Simulation summary

- RuTi5 (space group C2/m), (310) facet: r2SCAN workfunction 4.29 eV
- HfTi2C3 (space group P-3m1), (01-12) surface: r2SCAN workfunction 4.41 eV
- CuIrLa2 (space group P21/m), (20-1) facet: r2SCAN workfunction 2.52 eV
- ZnIrHf (space group Pnma), (101) facet: r2SCAN workfunction 4.02 eV
- In2Ag3 (space group P-3m1), (11-20) facet: r2SCAN workfunction 4.25 eV
- A15 AlMo3 (space group Pm-3n), (100) facet: r2SCAN workfunction 4.28 eV
- Zr2Se2S (space group C2/m), (001) facet: r2SCAN workfunction 3.34 eV
- Hf2CuGe4 (space group Cmcm), (061) surface: LDA workfunction 4.73 eV